Computed values

r2SCAN meta-GGA predicts that tungsten (W) (#229) (remark: not checked against measurements) has a W Frenkel pair formation energy for well-separated defects of 14.33 eV.